We ran optB88-vdW//rev-vdW-DF2 on the reaction Ru(C6H6)(chd)* → Ru(cyclo[CCHCHCHCHCH])(chd)* + H* on Ru(0001) (chd: 1,3-cyclohexadiene) (remark: this method puts whole depositions too far uphill) and found that its reaction energy for separately adsorbed reactants and products is -2.43 eV.

When CH3N(C)CHCH adsorbed on CoAl(110) exposing both Al and Co atoms is calculated with RPBE//rev-vdW-DF2 (remark: the same calculation in rev-vdW-DF2 missed its lab check; the program warned about an electronic state), the formation energy relative to CH4(g), NH3(g) and H2(g) is 5.33 eV.

When an isolated pair of neutral F and Sn atoms (lowest electronic state found, spin-unrestricted) is calculated with scalar-relativistic r²SCAN, the N_α − N_β at R = 0.5 Å is 3, the N_α − N_β at R = 0.6 Å is 1, the N_α − N_β at R = 0.7 Å is 1, the N_α − N_β at R = 0.8 Å is 1, the N_α − N_β at R = 0.9 Å is 3 and the N_α − N_β at R = 1 Å is 3.

We ran PBEsol + Boltzmann transport with a constant relaxation time on La3GaBr3 (#221) (r2SCAN lattice parameters and atomic positions) (remark: the same calculation in r2SCAN missed its lab check on Hall coefficients for a constant mean free path; without dispersion, so weakly bound layers or chains may lie too far apart) and found that its weak-field ordinary Hall coefficient at 295 K is -1.37 ×10⁻¹⁰ m³/C.

We ran PBEsol on Fe (#229) (under uniaxial tension along [111], all other stress components relaxed) (remark: past the first instability in PBEsol) and found that its lateral strain normal to both the tensile axis and [1-10] at 25% elongation is -4.9 %, its lateral strain normal to both the tensile axis and [1-10] at 27.5% elongation is -5.3 %, its lateral strain normal to both the tensile axis and [1-10] at 30% elongation is -5.7 %, its lateral strain normal to both the tensile axis and [1-10] at 32.5% elongation is -6.2 % and its lateral strain normal to both the tensile axis and [1-10] at 35% elongation is -6.6 %.

We ran LAK on r²SCAN geometries on an O atom (bonded to 2 Ga and 1 Zn at 1.88 to 1.98 Å) in low-density amorphous structure of InGaZnO4 at 5.24 grams per cubic centimetre (melt-quench model no. 2, without defects) (remark: such values missed their lab check; a learned potential made the glass) and found that its nuclear quadrupole coupling constant C_Q of ¹⁷O is 4.93 MHz.

We ran LAK on r²SCAN geometries on a Ga atom (bonded to 5 O; 2.45 Å from the defect) at interstitial H (charge -1; as a hydroxyl; nearest metals Ga at 2.4 Å, Ga at 2.7 Å, Ga at 3.6 Å, Ga at 3.7 Å and Ga at 3.7 Å) in am-Ga2O3 (remark: such values missed their lab check; a learned potential made the glass; metals trap two of the electrons, and in HSE06 such forms are almost never as stable as charge +1) and found that its ⁷¹Ga quadrupole coupling constant (C_Q) is 9.3 MHz.

We ran r²SCAN+rVV10//rev-vdW-DF2 on F adlayer on the Rh(211) surface (surface cell area 1.07 nm²) (remark: the slab's lower magnetic state isn't used) and found that its average formation energy per adsorbate with respect to F2 gas, 16.9 adsorbates/nm² is -2.59 eV.

When NiSi (#59) (r2SCAN-relaxed structure, a < b < c) is calculated with HSE06, the G/A (ballistic) across (001) is 0.591 ×10¹⁵ S/m², the G/A (ballistic) across (100) is 0.509 ×10¹⁵ S/m², the G/A (ballistic) across (010) is 0.491 ×10¹⁵ S/m², the G/A (ballistic) across (110) is 0.504 ×10¹⁵ S/m², the G/A (ballistic) across (101) is 0.572 ×10¹⁵ S/m² and the G/A (ballistic) across (011) is 0.554 ×10¹⁵ S/m².

We ran optB88-vdW//r²SCAN+rVV10 on a full inhibitor layer of benzenethiol (bound by PhSH + OH* → C6H5S* + H2O) on amorphous HfO2 with 6.7 OH per nm² (1.19 nm² cell, 4.2 molecules per nm²) (remark: r2SCAN+rVV10 missed its lab check on layers' densities and losses; one patch of a glass that a learned potential made; the full layer is unfavourable at 200 °C and 100 Pa) and found that its layer-averaged reaction energy per molecule is -0.10 eV and its reaction energy for reinstating the most weakly bound molecule in the layer is 0.24 eV.

When Ti3O (#163) (r2SCAN lattice parameters and atomic positions) is calculated with r2SCAN, the G/A (ballistic) across (0001) is 0.285 ×10¹⁵ S/m², the G/A (ballistic) across (10-10) is 0.162 ×10¹⁵ S/m², the G/A (ballistic) across (11-20) is 0.165 ×10¹⁵ S/m² and the G/A (ballistic) across (10-11) is 0.199 ×10¹⁵ S/m².

We ran HSE06 (relaxed in HSE06) on interstitial H in amorphous In-Ga-O with an In/Ga atomic ratio of 3/1 (S2 (180-atom structural model)) (remark: a learned potential made the glass; not checked against measurements; the RPA puts such levels lower in energy) and found that its charge transition level ε(+1/-1) below the CBM using the lowest-energy site of each charge state (-1 state restricted to the hydride) is -1.10 eV and its E_C − ε(+1/-1) with each charge state at its lowest-energy site is -0.80 eV.

We ran RPBE//r²SCAN+rVV10 on a neutral N atom on C's site in H-covered diamond(001)-2×1 (1.01 nm² surface cell) (remark: r2SCAN+rVV10 missed its lab check; a carrier lies partly on the slab's underside) and found that its segregation energy from the ninth atomic layer to the top atomic layer, with that site's H gone to the gas as ½ H2 (negative if favourable) is -2.82 eV.

We ran rev-vdW-DF2 on r²SCAN+rVV10 geometries on one molecule of O2 on freestanding holey graphene with one carbon hexagon removed and the 6 C atoms bordering the hole exchanged for O (remark: r2SCAN+rVV10 missed its lab check on the few such cases measured; partly strain, at r2SCAN+rVV10's lattice constant) and found that its saddle-point energy for passage through the sheet, referenced to the gas phase is 0.020 eV, its barrier to pass through the sheet from its deepest physisorption well is 0.135 eV and its E(highest point of passage) − E(well inside the opening) is 0.134 eV.

When the reaction SiN(CH3)2* → N(CH3)2* + Si* on Co/Si-terminated CoSi(100) is calculated with r²SCAN+rVV10//rev-vdW-DF2 (remark: not checked against measurements; the slab's lower magnetic state isn't used), the reaction energy for separately adsorbed reactants and products is -0.23 eV.

We ran ωB97X-D3(BJ) on gaseous Ru(Me-amd)(CO)⁻ (triplet, anion of: carbonyl(N,N'-dimethylacetamidinato)ruthenium) and found that its shortest center-to-ligand Ru-N distance is 2.220 Å, its maximum Ru–N distance (central atom to ligand) is 2.226 Å, its central atom–ligand distance d(Ru–C) is 1.800 Å, its smallest ∠(C–Ru–N) is 117 °, its widest C–Ru–N angle is 176 ° and its N–Ru–N angle is 60 °.

We ran HSE06-D3(BJ)//r²SCAN+rVV10 on the reaction N-H* + Hf(NEtMe)4 → N-Hf(NEtMe)3* + HNEtMe (first ligand exchange) on Si(100)-(2×1) with one NH2 and one H per dimer, all NH2 on the same side of the dimer row (1.18 nm² surface cell) (remark: r2SCAN+rVV10 missed its lab check on barriers; crowded by its periodic images) and found that its activation energy from the adsorbed state is 0.39 eV, its E_TS − E(separated reactants) is -0.66 eV and its barrier for the back reaction of the adsorbed products is 0.56 eV.

When the O⁺ + Pd + 2e⁻ channel in the electron ionization of gas-phase PdO is calculated with ωB97M-V//ωB97X-D3(BJ) (remark: not checked against measurements), the thermodynamic threshold energy at 0 K is 15.93 eV.

We ran HSE06 ΔSCF on r²SCAN+rVV10 geometries on an Al atom (bonded to C and 2 Cl, and to O of the surface) of intact adsorbed AlMeCl2 on amorphous SiO2 with 4.1 OH per nm² (coverage 0.69 per nm²) (remark: not checked against measurements; one small patch, and a learned potential made the glass; the surface is metastable, as it has a lower form) and found that its core-level Al 2p3/2 binding-energy shift (relative to Al bonded to C and 2 Cl in gaseous AlMeCl2) is -1.38 eV.

We ran HSE06-D3(BJ)//r²SCAN+rVV10 on the reaction Hf(C2H5)2* + F* + C2H6(g) → Hf(C2H5)3* + HF(g) at a top Hf atom (originally bonded to 6 F) on amorphous HfF4 (1.39 nm² cell) (remark: not checked against measurements; one site of one small amorphous model) and found that its energy change on ligand uptake is 2.91 eV.

We ran r2SCAN on a Zn atom (bonded to 3 O and 1 H; to 4 O without the defect; 1.83 Å from the defect) at an O vacancy holding one H (charge +1; as H on metal; the missing O was bonded to 4 Zn; nearest metals Zn at 1.8 Å, Zn at 1.9 Å, Zn at 1.9 Å, Zn at 2.7 Å and Ga at 3.8 Å) in Ga-Zn-O in the amorphous phase (Ga:Zn at. ratio 1:5) (remark: not checked against measurements; a learned potential made the glass; without the cell's charged background, about 0.2 eV higher per unit of positive charge; with the core hole its sign may differ) and found that its Zn 1s XPS binding energy shift (initial-state approximation) referenced to the mean of all Zn sites in the defect-free film is 1.23 eV and its initial-state ΔBE(Zn 1s) vs. the same atom without the defect is 0.96 eV.

When the gas-phase dissociative electron attachment e⁻ + Co(allyl)(CO)2 → Co(CO)2 + allyl⁻ is calculated with r²SCAN-D4//ωB97X-D3(BJ) (remark: not checked against measurements), the thermodynamic threshold energy at 0 K is 2.45 eV.

When the Si_Al–H_i complex in α-Al2O3 (#167) (global-minimum configuration found for each charge state) is calculated with r2SCAN (remark: not checked against measurements), the acceptor ionization energy (0/-) is 5.52 eV, the dε(0/-1)/dP, referenced to the VBM is 23 meV/GPa and the shift per unit pressure of the (0/-1) trap depth measured from the conduction band edge, E_C − E_T is 27 meV/GPa.

When Al(CH3CH(CH2)CH3)2(acac)* → Al(CH3CH(CH2)CH3)2* + acac* on the Al/Sc-terminated Al3Sc(111) surface (acac: acetylacetonate) is calculated with harmonic transition-state theory on RPBE//rev-vdW-DF2 (remark: DFT didn't follow the whole path; the reactant is unbound in this method, so this means little), the log10 k_fwd (s⁻¹) at 200 °C is 9.5, the log10 k_fwd (s⁻¹) at 300 °C is 10.2 and the log10 k_fwd (s⁻¹) at 400 °C is 10.7.

When the gas-phase reaction ZrF3 → ZrF2 + F is calculated with rev-vdW-DF2//PBE0-D3(BJ) (remark: not checked against measurements; a ground state's spin is unsure), the ΔH_298K of reaction is 698.6 kJ mol⁻¹.

When V_O with 2 added H near the a-HfO2/a-InGa3Zn2O8 interface (in the amorphous HfO2, 0.1 Å away from interface 2) is calculated with HSE06 (remark: one site in one model; shallow levels aren't counted; the passivant doesn't stay bonded at the defect; includes a wider rearrangement of the stack), the stable defect charge from VBM to CBM of amorphous InGa3Zn2O8 is 4 e.

When an F atom (bonded to 3 Mo of the surface; one of 3 alike) of the adsorbed product of the step WF4* → WF3* + F* (earlier: WF6 dissociates at its bond to F, then the fragment gives F to the face) on clean Mo(110) (θ = 0.89 nm⁻²) is calculated with RPBE ΔSCF on r²SCAN+rVV10 geometries (remark: its lab check passed, but had no case like this; the product may have lower forms), the F 1s core-level binding energy (CLBE, Fermi-level reference, aligned to one measured peak) is 684.54 eV.

We ran harmonic transition-state theory on RPBE//rev-vdW-DF2 on the reaction Al(N(CH3)2)2* → Al(N(CH3)2)* + N(CH3)2* on Al-terminated θ-CuAl2(001) (remark: the surface itself rearranges) and found that its log10 k_fwd (s⁻¹) at 200 °C is 4.5, its log10 k_fwd (s⁻¹) at 300 °C is 6.1, its log10 k_fwd (s⁻¹) at 400 °C is 7.2 and its log10 k_b (s⁻¹ per site, unit coverages) at 300 °C is 7.8.

We ran LAK ΔSCF on r²SCAN geometries on an O atom (of a hydroxyl; neighbours Zn at 1.98 Å (which has 3 O), In at 2.21 Å (6 O), In at 2.23 Å (6 O); H at 1.015 Å; 1.01 Å from the defect) at an O vacancy holding two H (charge +2; as one H on metal and a hydroxyl; the missing O was bonded to 1 In, 1 Ga and 1 Zn; nearest metals Zn at 1.7 Å, Ga at 2.0 Å, In at 2.8 Å, Zn at 3.3 Å and Zn at 3.3 Å) in amorphous indium gallium zinc oxide with an atomic ratio of In:Ga:Zn = 5:1:6 (remark: a learned potential made the glass; without the cell's charged background, about 0.2 eV higher per unit of positive charge) and found that its O 1s core-level shift (CLS) from the mean O binding energy in the pristine film is 1.57 eV.

We ran PBEsol on r²SCAN geometries on the γ-line for a rigid shift of 1/3[2-1-10] on the (0001) plane of GaN (#186) (slip between the widely spaced atomic planes (shuffle)) (remark: not checked against measurements) and found that its unstable stacking fault energy γ_usf with in-plane relaxation also allowed is 2263 mJ/m².

When isopropoxodimethylaluminium adsorbed on amorphous Si3N4 with 4.3 NH2 and 4.3 NH per nm² (1.16 nm² cell) is calculated with transition-state theory on r²SCAN+rVV10 (remark: not checked against measurements; one patch of a glass that a learned potential made; the slab has a lower form), the molecular desorption activation energy from the local Arrhenius slope at 250 °C is 1.87 eV, the log10 of the attempt frequency for molecular desorption in s⁻¹ at 250 °C is 20.4, the 150 °C rate constant for desorption as the intact molecule, as log10(k/s⁻¹) is -1.9, the 250 °C rate constant for desorption as the intact molecule, as log10(k/s⁻¹) is 2.3, the 350 °C rate constant for desorption as the intact molecule, as log10(k/s⁻¹) is 5.2 and the 450 °C rate constant for desorption as the intact molecule, as log10(k/s⁻¹) is 7.3.

We ran r²SCAN+rVV10 on tetragonal (P42/nmc) ZrO2:Cd with Cd at a cation-site fraction of 9.38% and compensating V_O at an O-site fraction of 4.69% (0 GPa, Zr29Cd3O61 quasirandom supercell, single configuration) (remark: the tetragonal cell is distorted, and is tetragonal only on average) and found that its volumetric mass density is 6.113 g/cc and its effective polar phonon frequency is 256 cm⁻¹.